harmonic transition-state theory on optB88-vdW//rev-vdW-DF2 run on surface reaction H2O2(ads) → 2 OH(ads) on Rh(111) with CH3C preadsorbed at a coverage of 6.0 nm⁻², simulation cell of 1.01 nm² in the surface plane (remark: the same calculation in rev-vdW-DF2 missed its lab check on clean surfaces' barriers; any barrier to entering the layer is left out) finished: log10 of the probability of reaction per impinging gas molecule at 300 °C, provided the layer does not block it = 0.0